{"compound": "LaScAl2O6", "space_group": "P4/mmm", "system": "1 + 1 superlattice", "method": "SevenNet-l3i5 (machine-learned potential)", "modulus of rigidity (Hill average) [GPa]": 92.45, "VRH Young's modulus [GPa]": 240.1, "isotropic Poisson ratio (VRH)": 0.299, "polycrystalline longitudinal sound velocity [km s⁻¹]": 7.766, "vt (polycrystal) [km s⁻¹]": 4.160, "θD^el [K]": 634.2}
{"compound": "Ta4MoWCo2", "space_group": "P4/nmm", "system": "2 + 2 superlattice", "method": "EAM (force field)", "modulus of rigidity (Hill average) [GPa]": 51.74, "VRH Young's modulus [GPa]": 140.8, "isotropic Poisson ratio (VRH)": 0.361, "polycrystalline longitudinal sound velocity [km s⁻¹]": 4.029, "vt (polycrystal) [km s⁻¹]": 1.880, "θD^el [K]": 250.6}
{"compound": "Mo2Ni2Cu2AlIr", "space_group": "#47", "system": "1:1 superlattice", "method": "PET-OMat-S (machine-learned potential)", "formation enthalpy [eV/atom]": 0.03}
{"compound": "WSTe", "system": "two-dimensional crystal, bilayer, 180° twist, S on top of W", "method": "r²SCAN+D3(BJ)", "remark": "doubtful", "EA [eV]": 3.06}
{"compound": "ordered Ba0.5Sr0.5Cl2", "space_group": "#123", "system": "1:1 superlattice", "method": "DFT (LDA)", "remark": "doubtful: it includes the strain energy of another functional's geometry", "formation enthalpy [eV/atom]": -2.73}
{"compound": "cubic trivanadium silicide", "method": "DFT (LDA)", "remark": "doubtful", "density of electronic states g(E) within roughly 0.4 eV on either side of the Fermi level [states/eV per atom]": 1.164}
{"compound": "NbSSe", "system": "two-dimensional crystal, double layer, 180° relative rotation, Se facing a hollow of the other layer", "method": "DFT (LDA)", "density of electronic states g(E) within roughly 0.2 eV on either side of the Fermi level [states/eV per atom]": 0.855, "adhesion energy between the two layers [J m⁻²]": 0.340}
{"compound": "Th2Sn3Bi3", "space_group": "#166", "system": "2:2 superlattice", "method": "DFT (LDA)", "remark": "doubtful: it includes the strain energy of another functional's geometry", "formation enthalpy [eV/atom]": -0.44}
{"compound": "MgGeO3", "space_group": "Cm", "experiment": "MgGeO3 (phase not stated): formation enthalpy = -1208.3 kJ/mol (298 K)", "method": "DFT (r2SCAN)", "remark": "doubtful: it includes the strain energy of another functional's geometry", "formation enthalpy [eV/atom]": -2.16}
{"compound": "PbHgTe2", "system": "sheet, two layers, parallel, Te over Te", "method": "r²SCAN+D3(BJ)", "remark": "doubtful", "EA [eV]": 4.69}
{"compound": "In3GaSe2S2", "space_group": "P3m1", "method": "PBE+D3(BJ)", "mean atomic volume [A^3/atom]": 26.5}
{"compound": "CsNiCl3-type cesium cadmium bromide", "method": "vdW-DF-cx", "effective mass of electrons [m0]": 0.32}
{"compound": "Sn4SSeTe2", "space_group": "Pm", "method": "DFT (LDA)", "remark": "doubtful: it includes the strain energy of another functional's geometry", "formation enthalpy [eV/atom]": -0.33}
{"compound": "WTiIr2", "space_group": "Pmm2", "method": "DFT (PBEsol)", "formation enthalpy [eV/atom]": -0.51}
{"compound": "ScBiSe2Te", "system": "two-dimensional crystal, bilayer, 180° twist, Te on top of Bi", "method": "DFT (LDA)", "remark": "doubtful: the gap is so narrow that the bands may be crossed or inverted", "calculated direct band gap [eV]": 0.124}
{"compound": "HfFeNi", "space_group": "#74", "system": "1:1 superlattice", "method": "DFT (PBE)", "net spin moment [μB/atom]": 0.51}